DFT results

Within r²SCAN, CaUF6 [Pmma, no. 51] (remark: the magnetic order is undecided) is found to have a largest local moment of 1.69 Bohr magnetons, a μ_0M of 0.24 T and a lowest energy among non-FM spin configurations, referenced to FM of 0.0 meV per magnetic atom.
Within PBE, Eu2GeS4 [Ama2] is found to have a largest local moment of 6.77 Bohr magnetons, a μ_0M of 0.93 T and a lowest energy among non-FM spin configurations, referenced to FM of 1.5 meV per magnetic atom.
Eu2InC [P4/mmm, no. 123] was studied in r²SCAN, where its largest local moment equals 6.94 Bohr magnetons, its μ_0M equals 0.79 T, its Fermi-level spin polarization magnitude equals 9 % and its lowest energy among non-FM spin configurations, referenced to FM equals -9 meV per magnetic atom.
Cr4PtCuAu2 [P4/mmm] was studied in PBE, where its largest local moment equals 3.00 Bohr magnetons, its μ_0M equals 0.00 T, its Fermi-level spin polarization magnitude equals 0.0 % and its lowest energy among non-FM spin configurations, referenced to FM equals -588 meV per magnetic atom.
Within r2SCAN+U, MnO [Iba2, no. 45] is found to have a largest local moment of 4.01 Bohr magnetons, a μ_0M of 0.00 T and a lowest energy among non-FM spin configurations, referenced to FM of -112 meV per magnetic atom. When MnO (Fm-3m) is measured, the ordered moment is 5 μB (for Mn, neutron diffraction).
Within r2SCAN+U, MnScTiO4 [C2/c, no. 15] is found to have a largest local moment of 4.07 Bohr magnetons, a μ_0M of 0.00 T and a lowest energy among non-FM spin configurations, referenced to FM of -18 meV per magnetic atom.
Within r²SCAN, AgCuFe2Te4 [Pm, no. 6] is found to have a largest local moment of 3.41 Bohr magnetons, a μ_0M of 0.00 T and a lowest energy among non-FM spin configurations, referenced to FM of -312 meV per magnetic atom.
Within r²SCAN, BaMnAs2 [P21/m, no. 11] is found to have a largest local moment of 3.97 Bohr magnetons, a μ_0M of 0.00 T, a Fermi-level spin polarization magnitude of 0.0 % and a lowest energy among non-FM spin configurations, referenced to FM of -434 meV per magnetic atom.
KMn4AsSe3 [C2/m, no. 12] was studied in r2SCAN+rVV10, where its largest local moment equals 4.06 Bohr magnetons, its μ_0M equals 0.00 T and its lowest energy among non-FM spin configurations, referenced to FM equals -427 meV per magnetic atom.
Within r2SCAN+U, LaMnO3 [Pnma] is found to have a largest local moment of 3.48 Bohr magnetons, a μ_0M of 0.77 T, a Fermi-level spin polarization magnitude of 100 % and a lowest energy among non-FM spin configurations, referenced to FM of 82 meV per magnetic atom. When it is measured, the ordered moment is 3.9 μB (perovskite, for Mn).
Within r²SCAN, MgTi2O4 spinel [Fd-3m, no. 227] (remark: the magnetic order is undecided) is found to have a largest local moment of 0.65 Bohr magnetons, a μ_0M of 0.29 T, a Fermi-level spin polarization magnitude of 83 % and a lowest energy among non-FM spin configurations, referenced to FM of 2 meV per magnetic atom.
Within r²SCAN, CeCo2Al9 [P6/mmm, no. 191] is found to have a largest local moment of 1.24 Bohr magnetons, a μ_0M of 0.08 T, a Fermi-level spin polarization magnitude of 73 % and a lowest energy among non-FM spin configurations, referenced to FM of 2 meV per magnetic atom.